AgRuTe4 in P2/m
functional: r2SCAN
net magnetization: 0.0 μB/atom